Compound; Space group; Theory; Remark; Mean electron effective mass [electron masses]
orthorhombic Ti4Sn3SrO12; Amm2; r²SCAN; doubtful; 1.31
rhombohedral potassium hexaiodotellurate (K2TeI6); R-3; optB88-vdW; -; 0.73